Ar at the Σ5 (310)[001] symmetric tilt grain boundary in bcc Mo, most stable interstitial site, one solute atom per 0.78 nm² by r²SCAN (remark: this method missed its lab check) => segregation energy from a substitutional site in bulk Mo (negative if bound) -0.59 eV